The neutral helium interstitial in TaMnGa₂ (P4/mmm) (32-atom cell) was studied in r2SCAN, where its density of states within about 0.4 eV of the Fermi level equals 0.415 states/eV per atom, its spin polarisation near the Fermi level equals -11.31 % and its largest spin moment on one atom equals 3.602 μB.
A platinum substitutional on palladium (9-fold site) in pašavaite (Pd₃Pb₂Te₂) (1 in 12) was studied in PBEsol, where its density of states within about 0.4 eV of the Fermi level equals 0.330 states/eV per atom.
Within r2SCAN+rVV10, Zr2CoS4 (Cm) is found to have a density of states within about 0.4 eV of the Fermi level of 0.290 states/eV per atom, a spin polarisation near the Fermi level of -72.17 % and a largest spin moment on one atom of 1.293 μB.
A boron substitutional on carbon (site 4 of 4) in Ti₄Ta₃NbC₈ (P1̄) (1 in 16) was studied in r2SCAN+rVV10, where its density of states within about 0.4 eV of the Fermi level equals 0.283 states/eV per atom.
Within optB88-vdW, a neutral Hf vacancy in 1T-HfTe2 (P-3m1) (27-atom cell) is found to have a density of states within about 0.4 eV of the Fermi level of 0.390 states/eV per atom.
Zr₂Ir₃In₂ (Cm) was studied in HSE06, where its density of states within about 0.4 eV of the Fermi level equals 0.473 states/eV per atom.
Within r2SCAN, Cd₃SnS₂Se₂ (Pmm2) is found to have a density of states within about 0.4 eV of the Fermi level of 0.110 states/eV per atom.
A phosphorus substitutional on carbon (site 2 of 3) in Sn₂Ge₇C₃ (Cm) (1 in 9) was studied in PBEsol (remark: doubtful: it relaxed to a cell whose proportions differ from the given one's by over 8%), where its density of states within about 0.4 eV of the Fermi level equals 0.111 states/eV per atom.
Within PBEsol, a bismuth substitutional on strontium in Sr₃FeN₃ (P6₃/m) (1 in 12) is found to have a density of states within about 0.4 eV of the Fermi level of 0.278 states/eV per atom, a spin polarisation near the Fermi level of -21.99 %, a net spin moment of the cell of 0.932 μB and a largest spin moment on one atom of 1.436 μB.
ZrNi₆Pt₂ (Immm) was studied in r2SCAN, where its density of states within about 0.4 eV of the Fermi level equals 1.218 states/eV per atom and its energy of mixing from ZrPt8 and ZrNi8 in the I4/mmm structure equals -22.41 meV/atom.
Within PBEsol, the neutral hydrogen interstitial in La₅GeSe₄ (I4/m) (30-atom cell) is found to have a density of states within about 0.4 eV of the Fermi level of 0.467 states/eV per atom.
Within LDA, the neutral carbon interstitial in Ir₃Cu (C2/m) (36-atom cell) is found to have a density of states within about 0.4 eV of the Fermi level of 0.870 states/eV per atom.
Within r2SCAN-L, B2 nickel monoaluminide is found to have a density of states within about 0.4 eV of the Fermi level of 0.435 states/eV per atom.
Within r2SCAN, Ca substituting for Y in YRu2CP (C2/c) (1 in 6) is found to have a density of states within about 0.4 eV of the Fermi level of 0.368 states/eV per atom.
An oxygen substitutional on carbon (next to 6 V) in Nb₅V₃C₃N₅ (P3m1) (16.7% O) was studied in HSE06, where its density of states within about 0.4 eV of the Fermi level equals 0.326 states/eV per atom.
SnSTe (Imma) was studied in SCAN+rVV10, where its density of states within about 0.4 eV of the Fermi level equals 0.232 states/eV per atom.